DFT results

Formula  Space group  System  Method  Remark  Ag binding energy (one added atom) [eV]
BaB4S7  Pmn21, no. 31  interstitial Ag atom  r²SCAN+rVV10  may include the filling of a band  -4.17